Computed values

formula & system & theory & longest Zn-O bond length within the adsorbate [Å] & C-O bond length within the adsorbate [Å] \\
\hline
Zn(acac) adsorbed on Ru(0001) & acac: acetylacetonate & rev-vdW-DF2 & 2.10 & 1.33 \\